Simulation summary

Calculations on the intermediate in the aqueous oxidation of the Si-Si bond of SiH2(OH)-SiF3 (a cluster model of silicon) by H2O2 (3 further explicit waters, etchant at 1 mol/L, multistep oxidation; at this point: with the bond whole) with B3LYP-D4/C-PCM yield a d(Si–Si) for the bond to the leaving group of 2.344 Å. With B3LYP-D4/C-PCM, we obtain for the first intermediate in the aqueous cleavage of the Si-Si bond of Si(SiH3)F2-SiH3 (a cluster model of silicon) by NH3 (3 further explicit waters, etchant at 1 mol/L, associative path; at this point: adduct) a d(Si–Si) for the bond to the leaving group of 2.400 Å. Calculations on the intermediate in the aqueous oxidation of the Si-Si bond of Si(OH)-Si under the dimer of a nine-atom cage cut from Si(100) and capped with H (a cluster model of silicon) by HO2⁻ (3 further explicit waters, etchant at 1 mol/L, multistep oxidation; at this point: adduct) with B3LYP-D4/C-PCM yield a d(Si–Si) for the bond to the leaving group of 2.403 Å. With B3LYP-D4/C-PCM, we obtain for the third transition state in the aqueous cleavage of the Si-Si bond of Si(SiH3)F2-SiH3 (a cluster model of silicon) by water (helped by HF) (3 further explicit waters, etchant at 1 mol/L, associative path; at this point: 4 H transfers) a d(Si–Si) for the bond to the leaving group of 4.151 Å and an imaginary frequency magnitude of 610 1/cm. Calculations on the first transition state in the aqueous cleavage of the Si-Si bond of Si(OH)F2-SiH3 (a cluster model of silicon) by OH⁻ (3 further explicit waters, etchant at 1 mol/L, associative path; at this point: Si-O forms and 2 H transfers) with B3LYP-D4/C-PCM yield a d(Si–Si) for the bond to the leaving group of 2.331 Å, an imaginary frequency magnitude of 124 1/cm, an interatomic distance r(Si-O) for the developing bond of 2.204 Å and a forming bond–leaving group bond angle of 80 °. With B3LYP-D4/C-PCM, we obtain for the second transition state in the aqueous oxidation of the Si-Si bond of Si(SiH3)(SnH3)(OH)-SiH3 (a cluster model of SiGeSn) by HO2⁻ (3 further explicit waters, etchant at 1 mol/L, multistep oxidation; at this point: Si-O forms, Si-Si breaks, O-O breaks and 3 H transfers) a d(Si–Si) for the bond to the leaving group of 2.434 Å, an imaginary frequency magnitude of 499 1/cm, an interatomic distance r(Si-O) for the developing bond of 2.609 Å and a forming bond–leaving group bond angle of 41 °. Calculations on the intermediate in the aqueous oxidation of the Si-Si bond of Si(SiH3)2(OH)-SiH3 (a cluster model of silicon) by HO2⁻ (no further explicit waters, etchant at 1 mol/L, multistep oxidation; at this point: adduct) with B3LYP-D4/C-PCM yield a d(Si–Si) for the bond to the leaving group of 2.383 Å. Calculations on the first intermediate in the aqueous cleavage of the Si-Si bond of SiH2(OH)-Si(OH)3 (a cluster model of silicon) by HF (3 further explicit waters, etchant at 1 mol/L, associative path; at this point: adduct) with B3LYP-D4/C-PCM yield a d(Si–Si) for the bond to the leaving group of 2.348 Å, an interatomic distance between Si and F in the new bond of 2.036 Å and a ∠(new ligand–central atom–leaving group) of 87 °. Calculations on the first transition state in the aqueous cleavage of the Si-Si bond of Si(SiH3)2(OH)-SiH3 (a cluster model of silicon) by HF (6 further explicit waters, etchant at 1 mol/L, associative path; at this point: Si-F forms) with B3LYP-D4/C-PCM yield a d(Si–Si) for the bond to the leaving group of 2.402 Å, an imaginary frequency magnitude of 98 1/cm, an interatomic distance r(Si-F) for the developing bond of 2.154 Å and a forming bond–leaving group bond angle of 178 °. With B3LYP-D4/C-PCM, we obtain for the second intermediate in the aqueous cleavage of the Si-Si bond of Si(OH)F-Si on an edge of a ten-atom cage cut from silicon and capped with H, as on a (100) face (a cluster model of silicon) by HF (3 further explicit waters, etchant at 1 mol/L, associative path; at this point: with the bond broken and a new group on the center) a d(Si–Si) for the bond to the leaving group of 4.216 Å. With B3LYP-D4/C-PCM, we obtain for the second transition state in the aqueous cleavage of the Si-Si bond of Si(SiH3)2(OH)-SiH3 (a cluster model of silicon) by F⁻ (3 further explicit waters, etchant at 1 mol/L, associative path; at this point: Si-Si breaks and H transfer) a d(Si–Si) for the bond to the leaving group of 3.697 Å and an imaginary frequency magnitude of 58 1/cm. With B3LYP-D4/C-PCM, we obtain for the third transition state in the aqueous oxidation of the Si-Si bond of SiHF2-SiH3 (a cluster model of silicon) by HO2⁻ (3 further explicit waters, etchant at 1 mol/L, multistep oxidation; at this point: Si-O forms and Si-O breaks) (remark: the vibrations don't confirm a saddle) a d(Si–Si) for the bond to the leaving group of 2.334 Å, an imaginary frequency magnitude of 21 1/cm, an interatomic distance r(Si-O) for the developing bond of 2.840 Å and a forming bond–leaving group bond angle of 46 °.